DFT results

HSE06 gives LiPd<sub>2</sub>ScSe<sub>2</sub> (I-42d) a computed min. direct gap of 0.25 eV and a computed band gap including spin-orbit coupling of 0.21 eV. DD-r²SCANH with spin-orbit coupling predicts that Mg<sub>3</sub>CdO<sub>4</sub> (Cmmm) has a computed energy band gap of 5.49 eV. r²SCAN+U predicts that Ni16USi7O32 (P-43m) has a volume per atom of 9.7 Å^3/atom. r²SCAN+U+rVV10 gives Ni(BF<sub>4</sub>)F (Pnma) a maximum local magnetic moment of 1.73 μB, a saturation magnetic polarisation J<sub>s</sub> of 0.00 T and an energy by which FM order is favored over the best competing order of -1 meV per magnetic atom. r2SCAN gives CsNb4O10 (P-1) a modulus of rigidity of 21 GPa and a tensile modulus of 54 GPa. RPBE gives the (115) surface of FeCo2Ni2 (P-4m2) an E<sub>ad</sub> of O using RPBE of -0.14 eV. r2SCAN predicts that KYHfS<sub>4</sub> (Pmma) has a volume per atom of 27.1 Å^3/atom. r2SCAN gives TlAgZn<sub>2</sub>Se<sub>4</sub> (I-42m) a total magnetic moment per atom of 0.00 μB/atom.